Computed values

Within DFT (r2SCAN), Ba4 O12 Ru3 Sn1 (space group R-3m, #166) is found to have a density of 6.91 g/cm³, an energy relative to competing phases of 15 meV per atom and a cohesive energy Ec of 5.35 eV atom⁻¹.
zinc-blende mercury(II) selenide was studied in r2SCAN+rVV10, where its density equals 8.00 g/cm³, its energy relative to competing phases equals 24 meV per atom, its cohesive energy Ec equals 1.93 eV atom⁻¹ and its N(EF) equals 0.01 per eV per atom. As measured, it has a density of 8.239 g/cm³ (tiemannite, calculated from X-ray cell) and a cohesive energy of 1.82 eV per atom (298 K).
Within r2SCANh, LiBa16Cu15O24 (space group Cm) (no spin) is found to have a density of 5.00 g/cm³.
Within DFT (r2SCAN), In6 Ni3 Pb1 (space group Pmmn, #59) is found to have a density of 8.87 g/cm³, an energy relative to competing phases of 84 meV per atom, a cohesive energy Ec of 3.21 eV atom⁻¹ and a N(EF) of 0.40 per eV per atom.
Within DFT (r2SCAN), HfTiN (space group Cmmm) is found to have a density of 9.64 g/cm³, an energy relative to competing phases of 19 meV per atom, a cohesive energy Ec of 6.67 eV atom⁻¹ and a N(EF) of 0.42 per eV per atom.
Within DFT-PBEsol, Hf4 N3 (space group R3m, #160) is found to have a density of 13.80 g/cm³, an energy relative to competing phases of 43 meV per atom and a N(EF) of 0.57 per eV per atom.
Within DFT (r2SCAN), EuTiAs2 (space group R-3m) is found to have a density of 6.65 g/cm³, an energy relative to competing phases of -28 meV per atom, a cohesive energy Ec of 4.39 eV atom⁻¹ and a N(EF) of 0.45 per eV per atom.
gallium antimonate (space group Cmmm, #65) was studied in DFT (r2SCAN), where its density equals 6.56 g/cm³, its energy relative to competing phases equals -99 meV per atom and its cohesive energy Ec equals 4.59 eV atom⁻¹. When GaSbO4 (tetragonal, P42/mnm) is measured, the density is 6.54 g/cm³ (powder, experimental density).
Within DFT (r2SCAN), Cu8 Pd1 Sc3 (space group R-3m, #166) is found to have a density of 7.17 g/cm³, an energy relative to competing phases of 57 meV per atom, a cohesive energy Ec of 4.21 eV atom⁻¹ and a N(EF) of 0.66 per eV per atom.
Li1 S2 Sc1 (space group R-3m, #166) was studied in DFT (r2SCAN), where its density equals 2.69 g/cm³, its energy relative to competing phases equals -85 meV per atom and its cohesive energy Ec equals 4.89 eV atom⁻¹.
hexagonal antiperovskite Ba3SbN (space group P6_3/mmc, #194) was studied in r2SCAN+rVV10, where its density equals 5.59 g/cm³, its energy relative to competing phases equals -138 meV per atom and its cohesive energy Ec equals 3.99 eV atom⁻¹.
Within r2SCAN+rVV10, germanium disulphide (space group P4_2/nmc, #137) is found to have a density of 3.42 g/cm³, an energy relative to competing phases of 26 meV per atom and a cohesive energy Ec of 3.78 eV atom⁻¹. Experiment gives GeS2 (orthorhombic, Fdd2) a density of 2.94 g/cm³ (single crystal). Experiment gives GeS2 (phase not stated) a cohesive energy of 3.63 eV per atom (heats of formation).
Cu10 Hf7 (space group Cmce, #64) was studied in DFT (r2SCAN), where its density equals 11.77 g/cm³, its energy relative to competing phases equals -25 meV per atom, its cohesive energy Ec equals 5.10 eV atom⁻¹ and its N(EF) equals 0.57 per eV per atom.
Within DFT (r2SCAN), Cr11 Ru4 (space group P4_2/mnm, #136) is found to have a density of 8.53 g/cm³, an energy relative to competing phases of 263 meV per atom, a cohesive energy Ec of 3.97 eV atom⁻¹ and a N(EF) of 0.89 per eV per atom.
Within DFT (r2SCAN), Ru16Si15Te (space group Fm-3m) is found to have a density of 8.83 g/cm³, a cohesive energy Ec of 5.93 eV atom⁻¹ and a N(EF) of 0.162 per eV per atom.
S1 Si1 Y2 (space group Cmcm, #63) was studied in DFT (r2SCAN), where its density equals 4.59 g/cm³, its energy relative to competing phases equals 50 meV per atom, its cohesive energy Ec equals 5.55 eV atom⁻¹ and its N(EF) equals 0.42 per eV per atom.